Calculated properties

Crystal; Symmetry; Method; Remark; Result
K5U2Cl12; C2/m; r2SCAN+U; -; "U 6d PDOS at EF (states/eV/U atom) 0.029; U 5f PDOS at EF (states/eV/U atom) 4.97; Cl 3p PDOS at EF (states/eV/Cl atom) 0.079"
Co5HfY4; P4/mmm, no. 123; r²SCAN; -; density of electronic states at εF 0.41 per eV per atom
Ag2PtBa; R3m, no. 160; r²SCAN; -; bulk modulus B 53 GPa
Zn11AuSc; C2/m, no. 12; r²SCAN; -; calculated band gap including spin-orbit coupling 0.00 eV
Zn5FeSc6; Immm, no. 71; r²SCAN; metallic, and in good metals electrons carry most of the heat; "Pugh's ductility index (B/G) 1.67; longitudinal speed of sound 5.35 km/s; transverse sound velocity 3.09 km/s; average acoustic velocity 3.43 km/s; θD 389 K; minimum lattice contribution to the thermal conductivity 0.93 W/(m·K)"
GaIrRhHf; I-4m2, no. 119; r²SCAN; -; "plasma frequency ωp 5.24 eV; Fermi velocity vF (rms) 8.84 ×10⁵ m/s; ρλ 15.9 ×10⁻¹⁶ Ω m²; lowest plasma frequency ωp 2.05 eV; maximum Drude plasma frequency 8.61 eV; ρλ product along the best axis 5.93 ×10⁻¹⁶ Ω m²"
VTiKBr6; C2/c, no. 15; r2SCAN+U+rVV10 shifted to the HSE06 gap; -; "calculated offset of the absorption onset above the band gap 0.02 eV; energy at which direct absorption first reaches 10 per micrometre 4.08 eV; absorption coefficient at 589 nm from direct transitions 0.00 per μm; η_max of an ideal 0.5 μm thick solar cell (direct transitions only) 10.7 %"
C15H12N4; P-1, no. 2; HSE06; -; calculated band-gap energy 4.5 eV
La3Cu4P4O2; I4/mmm; r²SCAN; -; "elastic stiffness constant C11 192 GPa; elastic stiffness constant C12 46.4 GPa; elastic stiffness constant C13 67.4 GPa; elastic stiffness constant C33 128 GPa; elastic stiffness constant C44 45.9 GPa; elastic stiffness constant C66 53.8 GPa"
Ag5Pd6As; Immm, no. 71; r²SCAN; -; "unscreened plasma energy of the conduction electrons 4.33 eV; minimum unscreened plasma energy over polarizations 3.94 eV; plasmonic FOM (−Re ε/Im ε) at 633 nm 0.47; solar absorptivity of the opaque material 36 %; visible light transmittance of a 10 nm film 30 %; bandwidth of hyperbolic dispersion 0.00 eV"
C8H20N2O10; P2_1/c, no. 14; r2SCAN+rVV10; -; "hole mass along an axis tilted 16° from [10−1] 10 m0; effective hole mass parallel to b 22 m0"
Ge3As2Te6; R3m, no. 160; r2SCAN+rVV10; -; "plasma frequency ωp 1.33 eV; Fermi velocity vF (rms) 4.92 ×10⁵ m/s; ρλ 145 ×10⁻¹⁶ Ω m²; lowest plasma frequency ωp 0.86 eV; maximum Drude plasma frequency 1.52 eV; ρλ product along the best axis 114 ×10⁻¹⁶ Ω m²"
InPt4Pr; F-43m, no. 216; r²SCAN; -; bulk modulus B 168 GPa
L10 ZnPt; -; r²SCAN; -; "Pt 5d PDOS at EF (states/eV/Pt atom) 0.25; Zn 3d PDOS at EF (states/eV/Zn atom) 0.009"
Rh5TiHf2; Pbam, no. 55; r²SCAN; -; "avg. Bader charge (Hf) 1.72 e; avg. Bader charge (Ti) 1.53 e; avg. Bader charge (Rh) -1.00 e"
Sr4Hf3O10; Cmce; r2SCAN with spin–orbit coupling; -; r²SCAN bandgap including SOC 4.73 eV